Relaxed structures from a DFT study of these cases:
- an O dangling bond (backed by one Al) with Cl in place of the O near the interface of amorphous Al2O3 on monolayer MoS2
- an O dangling bond (backed by one Al) near the interface of amorphous Al2O3 on monolayer MoS2

They can include metastable forms and reference structures, such as a clean host or a free molecule. Learned potentials proposed many of the starting structures, and made any amorphous part.

A periodic cell (Al60ClH7Mo16O93S32, charge +1, net moment 1 μB), relaxed in r2SCAN+rVV10:
209
Lattice="12.6898 0 0 0 10.9897 0 0 0 19.6064" pbc="T T T"
S 3.903 1.294 1.609
S 7.078 1.294 1.625
S 10.244 1.288 1.63
S 5.494 4.042 1.609
S 8.66 4.043 1.62
S 2.324 4.056 1.619
S 11.835 4.051 1.607
S 0.725 6.803 1.602
S 3.917 6.794 1.601
S 7.077 6.792 1.62
S 10.234 6.804 1.628
S 2.336 9.524 1.639
S 5.495 9.538 1.62
S 8.661 9.54 1.636
S 0.716 1.302 1.683
S 11.784 9.521 1.674
Mo 2.327 0.376 3.176
Mo 5.486 0.383 3.175
Mo 8.655 0.38 3.191
Mo 11.82 0.371 3.199
Mo 3.908 3.13 3.167
Mo 7.072 3.128 3.177
Mo 10.252 3.133 3.174
Mo 0.736 3.153 3.187
Mo 2.322 5.892 3.153
Mo 5.486 5.869 3.168
Mo 8.658 5.87 3.177
Mo 11.832 5.884 3.165
Mo 0.721 8.62 3.172
Mo 3.921 8.61 3.177
Mo 7.075 8.627 3.179
Mo 10.226 8.62 3.216
S 0.734 1.306 4.727
S 3.902 1.299 4.722
S 7.064 1.302 4.74
S 10.246 1.304 4.737
S 5.485 4.042 4.729
S 8.661 4.038 4.735
S 2.332 4.079 4.708
S 11.838 4.063 4.697
S 0.736 6.794 4.719
S 3.908 6.782 4.729
S 7.065 6.788 4.723
S 10.241 6.777 4.737
S 2.324 9.511 4.705
S 5.491 9.542 4.737
S 8.643 9.544 4.759
S 11.833 9.528 4.755
H 1.797 10.688 6.57
H 8.249 7.067 6.766
H 9.053 2.445 7.194
H 3.179 2.423 7.293
O 2.195 2.727 7.31
O 11.243 3.676 7.326
O 2.201 0.007 7.39
O 10.47 9.269 7.617
O 4.647 2.147 7.724
O 11.582 6.718 7.67
O 8.453 7.002 7.711
O 12.268 0.757 7.787
O 0.68 9.013 7.814
O 9.401 1.84 7.859
O 6.58 4.666 7.98
O 0.997 5.452 8.011
O 3.78 4.892 8.06
Al 11.927 5.034 8.114
Al 1.275 1.41 8.163
Al 11.238 2.188 8.206
Al 10.155 7.675 8.178
Al 11.927 9.992 8.183
Al 0.711 7.263 8.266
O 2.658 7.681 8.262
Al 5.179 3.714 8.368
Al 2.121 4.159 8.422
Al 2.465 9.486 8.433
O 4.468 9.997 8.394
O 5.543 7.24 8.549
Al 7.052 6.183 8.599
Al 5.086 0.72 8.655
Al 3.883 6.52 8.728
O 6.749 1.197 9.079
O 0.395 2.863 9.104
Al 5.456 8.834 9.341
Al 8.46 1.535 9.359
O 2.279 1.214 9.606
O 11.488 4.979 9.841
O 10.03 7.368 9.884
O 10.818 2.067 9.958
O 0.178 7.433 9.97
O 11.945 10.018 9.967
O 9.29 0.168 10.109
O 2.514 3.866 10.114
O 5.157 3.494 10.157
O 6.82 9.465 10.205
O 2.094 9.763 10.195
O 7.524 6.313 10.3
O 4.778 0.663 10.457
O 3.612 6.267 10.482
Al 1.492 2.479 10.59
O 7.932 2.699 10.607
Al 11.643 3.452 10.704
Al 11.456 6.564 10.749
Al 11.148 0.406 10.778
Al 6.116 2.035 10.833
Al 3.047 0.27 10.913
O 4.583 8.665 10.863
Al 0.516 8.969 10.876
Al 8.164 10.232 11.048
Al 3.893 4.555 11.072
O 0.117 1.017 11.332
Al 8.85 7.286 11.307
Al 3.348 7.658 11.609
Al 5.554 10.061 11.717
O 0.388 3.353 11.794
Al 6.747 5.742 11.77
O 9.094 8.975 11.827
O 6.974 0.302 11.954
Al 8.734 3.254 12.045
O 10.444 3.688 12.034
O 2.529 1.796 12.085
O 10.157 6.377 12.09
O 1.691 8.051 12.114
O 5.228 5.076 12.249
O 12.486 5.821 12.225
O 11.975 8.528 12.272
O 3.835 10.468 12.376
O 10.57 10.966 12.456
O 5.784 2.402 12.596
O 2.779 4.501 12.603
O 7.617 4.448 12.674
O 7.649 6.93 12.727
Al 0.686 1.653 12.87
Al 10.492 9.25 13.018
Al 0.913 4.546 13.062
Al 10.854 5.095 13.093
Al 0.388 7.287 13.11
O 8.732 1.928 13.175
O 6.13 9.14 13.157
O 3.934 7.23 13.293
Al 6.993 1.367 13.59
Al 3.126 2.824 13.562
O 1.341 0.152 13.732
Al 10.237 1.182 13.666
Al 5.997 3.94 13.663
Al 3.077 10.93 13.834
O 11.925 1.664 14.037
Al 3.291 5.707 14
O 1.394 2.97 14.096
Al 8.012 5.866 14.098
O 1.468 5.994 14.12
Al 4.841 8.495 14.135
O 12.094 4.461 14.283
O 9.553 4.958 14.31
O 9.356 8.774 14.433
O 4.246 4.003 14.453
O 3.671 1.414 14.599
O 11.992 7.247 14.634
Al 7.404 9.254 14.717
O 6.864 0.033 14.77
O 6.788 2.738 14.798
O 6.459 5.377 14.795
O 11.604 9.851 14.819
O 3.601 9.604 14.889
Al 0.171 0.049 15.026
O 9.705 0.551 15.174
Al 12.507 2.936 15.346
O 5.954 8.339 15.47
Al 12.662 5.747 15.647
O 8.37 6.699 15.719
Al 10.045 7.225 15.747
O 3.534 5.966 15.812
Al 12.452 8.479 15.949
Al 9.828 4.462 16.024
O 1.079 9.712 16.042
Al 9.928 9.901 15.95
O 0.415 1.376 16.217
O 10.716 2.928 16.191
Al 4.343 4.442 16.219
Al 4.019 1.558 16.342
O 10.931 5.78 16.401
O 8.156 9.742 16.403
O 0.593 4.208 16.453
Al 2.792 9.619 16.451
Al 6.981 0.136 16.61
Al 9.752 1.514 16.634
Al 6.941 2.876 16.565
Al 7.008 5.636 16.585
O 0.871 7.108 16.598
O 10.807 8.475 16.726
O 3.27 3.12 16.794
O 8.254 4.25 16.768
O 5.659 1.438 16.855
O 5.823 4.207 17.038
O 2.957 0.309 17.11
O 8.077 1.556 17.124
Al 2.539 6.724 17.114
Al 5.486 8.195 17.16
O 3.552 8.25 17.292
O 10.517 0.108 17.39
Al 1.335 0.901 17.601
Al 1.883 3.93 17.598
O 6.237 6.774 17.676
O 5.858 9.913 17.657
O 2.497 5.399 18.223
H 5.267 10.389 18.249
H 10.683 10.793 18.283
O 1.425 2.44 18.535
Cl 0.513 10.36 18.824
H 1.068 2.427 19.435

A periodic cell (Al60ClH7Mo16O93S32, charge +2), relaxed in r2SCAN+rVV10:
209
Lattice="12.6898 0 0 0 10.9897 0 0 0 19.6064" pbc="T T T"
S 3.897 1.267 1.618
S 7.072 1.268 1.635
S 10.238 1.26 1.643
S 2.316 4.029 1.63
S 5.488 4.015 1.618
S 8.653 4.015 1.632
S 11.827 4.022 1.62
S 0.716 6.773 1.615
S 3.909 6.766 1.609
S 7.071 6.764 1.628
S 10.229 6.775 1.64
S 2.326 9.499 1.649
S 5.49 9.512 1.629
S 8.655 9.513 1.646
S 0.708 1.275 1.695
S 11.781 9.496 1.682
Mo 2.32 0.349 3.185
Mo 11.814 0.342 3.212
Mo 5.478 0.357 3.183
Mo 8.648 0.353 3.201
Mo 0.73 3.126 3.2
Mo 3.902 3.104 3.175
Mo 7.065 3.102 3.186
Mo 10.243 3.104 3.186
Mo 5.479 5.843 3.174
Mo 8.65 5.844 3.186
Mo 2.316 5.865 3.162
Mo 11.824 5.854 3.179
Mo 0.714 8.593 3.182
Mo 3.915 8.583 3.182
Mo 7.067 8.599 3.186
Mo 10.221 8.593 3.224
S 0.73 1.277 4.734
S 3.898 1.274 4.728
S 7.057 1.275 4.748
S 10.238 1.274 4.746
S 5.479 4.018 4.735
S 8.652 4.012 4.742
S 11.828 4.03 4.704
S 2.328 4.053 4.712
S 0.731 6.767 4.726
S 3.904 6.757 4.734
S 7.057 6.761 4.729
S 10.233 6.751 4.744
S 2.32 9.483 4.711
S 5.484 9.515 4.741
S 8.637 9.515 4.763
S 11.825 9.498 4.763
H 1.784 10.673 6.576
H 8.254 7.08 6.768
H 9.082 2.494 7.211
H 3.203 2.43 7.283
O 2.217 2.732 7.292
O 11.257 3.696 7.306
O 2.215 0.01 7.375
O 10.479 9.288 7.627
O 4.66 2.151 7.713
O 11.588 6.736 7.66
O 8.46 7.014 7.712
O 12.281 0.769 7.774
O 0.692 9.027 7.806
O 9.423 1.87 7.862
O 6.589 4.674 7.975
O 1.005 5.465 8.002
Al 1.293 1.417 8.142
O 3.786 4.898 8.051
Al 11.935 5.054 8.107
Al 11.271 2.212 8.21
Al 10.161 7.686 8.18
Al 11.945 10.01 8.18
Al 0.725 7.278 8.263
O 2.666 7.69 8.259
Al 5.186 3.722 8.361
Al 2.124 4.163 8.408
Al 2.485 9.496 8.432
O 4.474 10.003 8.393
O 5.549 7.246 8.548
Al 5.099 0.725 8.65
Al 7.059 6.192 8.601
Al 3.888 6.525 8.724
O 6.76 1.205 9.072
O 0.408 2.872 9.067
Al 5.463 8.838 9.342
Al 8.468 1.554 9.352
O 2.278 1.218 9.597
O 11.487 4.995 9.832
O 10.035 7.385 9.884
O 10.833 2.088 9.96
O 0.181 7.447 9.962
O 11.961 10.042 9.967
O 9.298 0.186 10.106
O 5.157 3.499 10.149
O 2.516 3.866 10.103
O 6.823 9.475 10.207
O 2.1 9.776 10.193
O 7.529 6.323 10.302
O 4.783 0.677 10.448
O 3.613 6.27 10.476
Al 1.483 2.486 10.575
O 7.934 2.711 10.607
Al 11.619 3.483 10.72
Al 11.133 0.421 10.774
Al 6.121 2.042 10.831
Al 11.459 6.582 10.751
Al 3.057 0.287 10.912
O 4.587 8.67 10.863
Al 0.528 8.972 10.88
Al 8.169 10.245 11.046
Al 3.893 4.56 11.068
O 0.116 1.034 11.319
Al 8.851 7.302 11.308
Al 3.356 7.656 11.609
Al 5.559 10.067 11.716
O 0.381 3.359 11.778
Al 6.747 5.754 11.77
O 9.099 8.99 11.827
O 6.976 0.31 11.954
Al 8.727 3.266 12.05
O 10.433 3.71 12.043
O 2.523 1.802 12.075
O 10.158 6.394 12.091
O 1.698 8.055 12.109
O 5.229 5.08 12.242
O 12.486 5.826 12.218
O 11.981 8.532 12.265
O 3.845 10.483 12.373
O 10.575 10.977 12.451
O 5.787 2.411 12.593
O 2.779 4.503 12.597
O 7.616 4.463 12.681
O 7.646 6.945 12.73
Al 0.694 1.655 12.87
Al 10.501 9.26 13.024
Al 0.912 4.549 13.058
Al 10.851 5.116 13.101
Al 0.394 7.29 13.109
O 8.731 1.936 13.175
O 6.13 9.144 13.16
O 3.938 7.229 13.293
Al 6.995 1.372 13.589
Al 3.128 2.829 13.557
O 1.341 0.15 13.723
Al 10.237 1.19 13.665
Al 5.996 3.948 13.662
Al 3.079 10.931 13.831
O 11.927 1.668 14.029
Al 3.29 5.709 14.001
O 1.393 2.973 14.085
Al 8.006 5.88 14.104
O 1.469 5.998 14.113
Al 4.84 8.494 14.141
O 12.093 4.467 14.28
O 9.551 4.982 14.317
O 9.351 8.782 14.433
O 4.245 4.008 14.45
O 3.667 1.418 14.595
O 11.993 7.249 14.629
Al 7.412 9.248 14.72
O 6.87 0.029 14.767
O 6.786 2.742 14.798
O 6.454 5.384 14.797
O 11.602 9.852 14.803
O 3.597 9.603 14.886
Al 0.169 0.051 15.02
O 9.704 0.555 15.171
Al 12.504 2.94 15.343
O 5.955 8.343 15.474
Al 12.659 5.75 15.648
O 8.36 6.715 15.725
O 3.53 5.967 15.814
Al 10.039 7.227 15.754
Al 12.452 8.479 15.945
Al 9.932 9.907 15.946
Al 9.827 4.467 16.026
O 1.072 9.718 16.042
O 0.413 1.378 16.211
O 10.714 2.931 16.184
Al 4.342 4.444 16.217
Al 4.014 1.561 16.338
O 0.592 4.21 16.45
O 10.93 5.786 16.406
Al 2.787 9.621 16.449
O 8.157 9.752 16.406
Al 6.976 0.142 16.614
Al 9.75 1.519 16.632
Al 6.94 2.882 16.566
Al 7.005 5.642 16.589
O 0.87 7.111 16.595
O 10.808 8.481 16.721
O 5.655 1.442 16.85
O 3.268 3.123 16.794
O 8.252 4.257 16.767
O 5.821 4.213 17.041
O 2.954 0.311 17.108
O 8.074 1.561 17.123
Al 2.535 6.726 17.116
Al 5.479 8.202 17.163
O 3.549 8.254 17.293
O 10.521 0.113 17.384
Al 1.332 0.903 17.596
Al 1.881 3.934 17.595
O 6.238 6.784 17.683
O 5.856 9.92 17.66
O 2.488 5.403 18.23
H 5.25 10.404 18.231
H 10.686 10.794 18.276
O 1.425 2.442 18.536
Cl 0.512 10.365 18.833
H 1.008 2.445 19.409

A periodic cell (Al60ClH7Mo16O93S32), relaxed in r2SCAN+rVV10:
209
Lattice="12.6898 0 0 0 10.9897 0 0 0 19.6064" pbc="T T T"
S 3.902 1.357 1.597
S 7.075 1.357 1.61
S 10.243 1.355 1.611
S 2.323 4.119 1.603
S 5.491 4.106 1.596
S 8.659 4.109 1.6
S 11.838 4.118 1.585
S 0.728 6.872 1.582
S 3.916 6.86 1.591
S 7.074 6.856 1.609
S 10.231 6.873 1.609
S 2.341 9.587 1.627
S 5.492 9.6 1.61
S 8.66 9.603 1.621
S 0.717 1.365 1.665
S 11.778 9.584 1.66
Mo 2.321 5.955 3.141
Mo 11.834 5.953 3.142
Mo 2.327 0.441 3.165
Mo 5.486 0.446 3.165
Mo 8.655 0.445 3.175
Mo 11.819 0.438 3.182
Mo 0.735 3.218 3.168
Mo 3.905 3.193 3.156
Mo 7.074 3.192 3.162
Mo 10.254 3.201 3.154
Mo 5.485 5.931 3.16
Mo 8.659 5.934 3.163
Mo 0.72 8.686 3.159
Mo 3.92 8.674 3.173
Mo 7.075 8.692 3.17
Mo 10.225 8.685 3.205
S 0.729 1.374 4.718
S 3.9 1.362 4.715
S 7.067 1.366 4.729
S 10.248 1.375 4.722
S 2.325 4.141 4.703
S 5.483 4.101 4.72
S 8.666 4.101 4.723
S 11.842 4.138 4.686
S 3.902 6.842 4.722
S 10.244 6.84 4.725
S 0.732 6.858 4.709
S 7.068 6.85 4.714
S 2.318 9.578 4.7
S 5.492 9.606 4.731
S 11.834 9.599 4.744
S 8.643 9.611 4.751
H 1.844 10.74 6.565
H 8.249 7.053 6.761
H 8.912 2.247 7.097
H 3.133 2.414 7.307
O 2.159 2.725 7.346
O 11.236 3.637 7.344
O 2.172 0.019 7.433
O 10.46 9.247 7.632
O 11.578 6.687 7.684
O 8.448 6.988 7.709
O 12.235 0.751 7.807
O 9.323 1.764 7.823
O 4.628 2.146 7.752
O 0.666 8.997 7.834
O 6.575 4.658 7.992
O 0.991 5.437 8.028
Al 11.119 2.13 8.139
O 3.781 4.893 8.07
Al 11.921 4.996 8.118
Al 1.231 1.418 8.207
Al 10.152 7.653 8.175
Al 11.91 9.973 8.192
Al 0.692 7.243 8.27
O 2.649 7.674 8.279
Al 5.174 3.71 8.377
Al 2.128 4.163 8.438
Al 2.434 9.477 8.436
O 4.457 9.996 8.401
Al 7.049 6.177 8.594
O 5.54 7.238 8.554
Al 5.069 0.715 8.665
Al 3.881 6.52 8.733
O 6.734 1.188 9.098
O 0.401 2.872 9.187
Al 5.445 8.832 9.34
Al 8.45 1.512 9.373
O 2.265 1.209 9.636
O 11.494 4.941 9.849
O 10.764 2.038 9.902
O 10.033 7.335 9.884
O 0.172 7.412 9.982
O 11.937 10.005 9.979
O 9.274 0.14 10.119
O 2.548 3.874 10.127
O 5.172 3.499 10.172
O 6.807 9.458 10.21
O 2.081 9.753 10.207
O 7.522 6.304 10.297
O 4.77 0.652 10.473
O 3.624 6.268 10.493
Al 1.537 2.502 10.618
O 7.933 2.683 10.613
Al 11.702 3.371 10.647
Al 11.457 6.516 10.74
Al 11.126 0.394 10.774
Al 6.116 2.031 10.836
Al 3.04 0.252 10.92
O 4.573 8.668 10.863
Al 0.5 8.953 10.88
Al 3.916 4.562 11.085
Al 8.152 10.207 11.058
O 0.052 1.049 11.35
Al 8.86 7.257 11.3
Al 3.342 7.66 11.612
Al 5.548 10.059 11.715
O 0.419 3.361 11.813
Al 6.759 5.726 11.769
O 9.093 8.947 11.82
O 6.975 0.292 11.962
Al 8.761 3.236 12.036
O 10.483 3.629 12.012
O 2.532 1.79 12.1
O 10.157 6.33 12.084
O 1.684 8.041 12.122
O 12.491 5.814 12.236
O 5.241 5.075 12.267
O 11.972 8.526 12.292
O 3.828 10.455 12.386
O 10.551 10.954 12.462
O 5.785 2.394 12.602
O 2.793 4.501 12.617
O 7.633 4.43 12.662
O 7.663 6.912 12.725
Al 0.672 1.663 12.871
Al 10.479 9.241 13.009
Al 0.925 4.546 13.074
Al 10.871 5.043 13.073
Al 0.38 7.282 13.118
O 8.736 1.919 13.178
O 6.135 9.133 13.151
O 3.934 7.233 13.295
Al 7 1.359 13.591
Al 3.132 2.82 13.577
O 1.338 0.152 13.725
Al 10.242 1.176 13.672
Al 6.007 3.931 13.669
Al 3.074 10.928 13.841
Al 3.302 5.707 14.005
O 11.928 1.659 14.053
O 1.404 2.966 14.112
Al 8.04 5.839 14.084
O 1.473 5.993 14.132
Al 4.847 8.497 14.134
O 12.107 4.45 14.291
O 9.568 4.908 14.297
O 9.361 8.779 14.429
O 4.257 3.997 14.466
O 3.676 1.407 14.607
O 11.991 7.244 14.649
Al 7.415 9.249 14.717
O 6.871 0.025 14.771
O 6.798 2.728 14.8
O 6.485 5.365 14.787
O 11.61 9.853 14.847
O 3.615 9.606 14.895
Al 0.182 0.046 15.031
O 9.71 0.55 15.183
Al 12.519 2.928 15.359
O 5.964 8.335 15.466
Al 12.672 5.739 15.653
O 8.404 6.678 15.699
Al 10.074 7.213 15.742
O 3.552 5.971 15.807
Al 9.839 4.448 16.021
Al 12.463 8.479 15.961
O 1.102 9.698 16.025
Al 9.938 9.896 15.955
O 0.432 1.368 16.223
O 10.73 2.918 16.207
Al 4.341 4.441 16.235
Al 4.027 1.552 16.35
O 10.942 5.764 16.401
O 8.165 9.734 16.403
O 0.604 4.203 16.464
Al 2.809 9.618 16.459
Al 6.989 0.128 16.613
Al 9.761 1.507 16.647
Al 6.948 2.867 16.567
Al 7.025 5.624 16.573
O 0.879 7.102 16.605
O 10.813 8.464 16.732
O 3.276 3.112 16.8
O 8.264 4.238 16.763
O 5.669 1.432 16.855
O 5.833 4.202 17.03
O 2.966 0.305 17.115
O 8.083 1.548 17.127
Al 2.552 6.723 17.112
Al 5.5 8.185 17.158
O 3.567 8.244 17.291
O 10.517 0.098 17.403
Al 1.346 0.899 17.614
Al 1.892 3.921 17.612
O 6.257 6.764 17.658
O 5.866 9.902 17.652
O 2.532 5.39 18.206
H 5.321 10.354 18.305
H 10.672 10.787 18.3
O 1.428 2.436 18.54
Cl 0.52 10.342 18.801
H 1.121 2.401 19.462

A periodic cell (Al60ClH7Mo16O93S32), relaxed in HSE06+D3(BJ):
209
Lattice="12.6898 0 0 0 10.9897 0 0 0 19.6064" pbc="T T T"
S 11.882 4.233 1.65
S 0.773 6.983 1.649
S 0.762 1.481 1.715
S 3.947 1.472 1.662
S 7.117 1.474 1.677
S 10.285 1.472 1.672
S 2.363 4.229 1.667
S 5.532 4.221 1.663
S 8.7 4.225 1.663
S 3.955 6.972 1.661
S 7.113 6.971 1.675
S 10.274 6.988 1.671
S 2.382 9.701 1.688
S 5.532 9.716 1.675
S 8.702 9.718 1.683
S 11.824 9.697 1.717
Mo 2.367 0.556 3.204
Mo 5.527 0.56 3.212
Mo 8.7 0.56 3.216
Mo 11.865 0.552 3.216
Mo 0.775 3.33 3.211
Mo 3.945 3.306 3.202
Mo 7.117 3.31 3.208
Mo 10.297 3.32 3.197
Mo 5.525 6.045 3.208
Mo 8.703 6.05 3.205
Mo 2.361 6.065 3.191
Mo 11.878 6.067 3.185
Mo 0.762 8.799 3.203
Mo 3.96 8.789 3.218
Mo 7.117 8.808 3.214
Mo 10.268 8.8 3.245
S 0.768 1.483 4.735
S 3.938 1.474 4.737
S 10.297 1.491 4.735
S 2.363 4.247 4.733
S 5.525 4.215 4.744
S 8.711 4.22 4.746
S 11.884 4.256 4.712
S 0.771 6.971 4.734
S 3.942 6.956 4.749
S 7.112 6.967 4.735
S 10.289 6.955 4.746
S 2.357 9.696 4.72
S 7.113 1.483 4.751
S 5.533 9.72 4.756
S 8.687 9.727 4.771
S 11.876 9.715 4.761
H 1.874 10.743 6.6
H 8.235 7.043 6.782
H 8.716 1.692 6.946
O 11.269 3.548 7.303
H 3.12 2.348 7.352
O 2.159 2.673 7.379
O 2.116 10.974 7.502
O 9.231 1.618 7.748
O 11.576 6.562 7.721
O 8.446 6.948 7.719
O 10.476 9.154 7.674
O 12.189 0.701 7.805
O 4.638 2.121 7.78
O 0.638 8.925 7.867
Al 10.992 2.035 8.018
O 6.578 4.641 7.995
O 3.813 4.886 8.037
O 0.999 5.375 8.037
Al 11.943 4.857 8.171
Al 10.166 7.555 8.191
Al 11.9 9.923 8.223
Al 1.167 1.401 8.252
Al 0.652 7.165 8.286
O 2.637 7.636 8.297
Al 5.194 3.686 8.386
Al 2.188 4.152 8.394
O 4.469 9.986 8.387
Al 2.375 9.425 8.461
Al 7.044 6.153 8.604
O 5.54 7.221 8.556
Al 5.095 0.689 8.676
Al 3.888 6.501 8.734
O 6.751 1.171 9.128
O 0.394 2.827 9.223
Al 5.414 8.813 9.334
Al 8.498 1.496 9.397
O 2.183 1.176 9.69
O 10.582 1.99 9.761
O 11.493 4.776 9.886
O 10.034 7.222 9.889
O 0.129 7.337 9.993
O 11.943 10.004 10.015
O 9.223 0.056 10.136
O 2.614 3.881 10.078
O 5.199 3.49 10.178
O 6.76 9.43 10.222
O 2.038 9.719 10.222
O 7.505 6.269 10.306
O 4.749 0.634 10.467
O 3.645 6.245 10.491
Al 1.604 2.575 10.607
O 7.937 2.65 10.63
Al 11.723 3.116 10.654
Al 11.441 6.362 10.724
Al 10.98 0.33 10.752
Al 6.135 2.004 10.829
O 4.521 8.661 10.844
Al 3.023 0.217 10.908
Al 0.462 8.874 10.884
Al 3.951 4.55 11.086
Al 8.105 10.138 11.082
Al 8.868 7.178 11.299
O 12.392 1.275 11.352
Al 3.318 7.631 11.598
Al 5.514 10.041 11.694
O 0.484 3.382 11.798
Al 6.763 5.688 11.778
O 9.077 8.872 11.798
O 6.949 0.255 11.96
O 10.501 3.494 12.03
O 2.483 1.758 12.086
Al 8.763 3.19 12.051
O 10.137 6.211 12.067
O 1.656 7.982 12.1
O 12.47 5.769 12.241
O 5.243 5.055 12.28
O 11.959 8.498 12.307
O 3.798 10.437 12.372
O 10.48 10.887 12.467
O 5.778 2.362 12.586
O 2.803 4.465 12.601
O 7.628 4.385 12.656
O 7.673 6.859 12.73
Al 0.605 1.693 12.832
Al 10.451 9.187 13
Al 0.925 4.531 13.077
Al 10.871 4.942 13.05
Al 0.351 7.237 13.104
O 6.111 9.102 13.117
O 8.71 1.869 13.18
O 3.914 7.211 13.275
O 1.267 0.134 13.638
Al 6.981 1.322 13.572
Al 3.098 2.792 13.567
Al 10.223 1.138 13.654
Al 5.997 3.886 13.656
Al 3.007 10.908 13.803
Al 3.304 5.675 13.977
O 11.902 1.626 14.061
O 1.381 2.942 14.102
Al 8.048 5.765 14.068
O 1.472 5.965 14.11
Al 4.816 8.49 14.098
O 12.103 4.414 14.287
O 9.565 4.82 14.275
O 4.246 3.951 14.445
O 9.343 8.734 14.414
O 3.624 1.371 14.581
O 11.975 7.21 14.636
Al 7.391 9.217 14.69
O 6.85 10.975 14.744
O 6.774 2.682 14.783
O 6.485 5.313 14.77
O 3.568 9.586 14.848
O 11.591 9.824 14.834
Al 0.148 0.037 14.988
O 9.697 0.516 15.168
Al 12.502 2.9 15.356
O 5.935 8.314 15.424
Al 12.653 5.71 15.639
O 8.416 6.607 15.67
Al 10.071 7.178 15.713
O 3.547 5.928 15.774
Al 12.445 8.46 15.929
Al 9.921 9.86 15.929
Al 9.825 4.411 16.005
O 1.079 9.687 15.994
O 0.427 1.339 16.198
O 10.715 2.883 16.209
Al 4.337 4.402 16.204
Al 4.01 1.517 16.314
O 10.929 5.728 16.379
Al 2.784 9.589 16.419
O 8.145 9.697 16.367
Al 6.931 2.824 16.542
O 0.59 4.176 16.451
Al 7.017 5.575 16.544
Al 6.973 0.091 16.578
Al 9.741 1.471 16.627
O 0.87 7.08 16.57
O 8.25 4.19 16.745
O 10.799 8.43 16.706
O 5.648 1.387 16.821
O 3.269 3.078 16.771
O 5.821 4.159 17.009
O 2.956 0.27 17.083
O 8.061 1.506 17.101
Al 2.539 6.687 17.065
Al 5.484 8.148 17.112
O 3.55 8.211 17.237
O 10.49 0.062 17.386
Al 1.342 0.87 17.583
Al 1.888 3.891 17.581
O 6.247 6.731 17.603
O 5.858 9.855 17.625
O 2.522 5.363 18.164
H 5.313 10.304 18.273
H 10.656 10.756 18.277
O 1.435 2.408 18.513
Cl 0.541 10.351 18.822
H 1.147 2.362 19.438
